PBEsol on HSE06 geometries run on wurtzite gallium nitride (P63mc), Mn_Ga-Va_N associate, charge +3, spin 2, about Cs symmetry, nucleus: Ga with 4 N at 1.94 to 1.97 Å, 3.34 Å from the atom with the most spin finished: CQ(⁶⁹Ga) = -6.42 MHz, spin-up minus spin-down electron count in the atom's Voronoi cell = 0.015 electrons
hybrid DFT (HSE06) run on substitutional nitrogen (N_O) with additional fluorine near the a-Al2O3/a-InGaZnO4 heterointerface, 0.2 Å into the a-InGaZnO4 from interface 1 (remark: one site in one model; includes a wider rearrangement of the stack; an unsure charge correction; its depth differs with its charge; not checked against measurements) finished: binding energy of F relative to a free F atom (positive if bound), charge state +6 before and after binding = 5.23 eV, energy required to remove the F atom to a free atom, with the Fermi level at the VBM of amorphous InGaZnO4 = 3.72 eV